monoclinic Ra₂SrPaO₆ (C2/m, no. 12) | r²SCAN | abs(m_spin) on O (SOC): 0.10 μ_B | total spin moment (SOC included): 0.70 μB per formula unit
tetragonal FeRh₅Pt₂ (I4/mmm, no. 139) | r²SCAN | abs(m_spin) on Fe (SOC): 3.39 μ_B | abs(m_spin) on Rh (SOC): 0.29 μ_B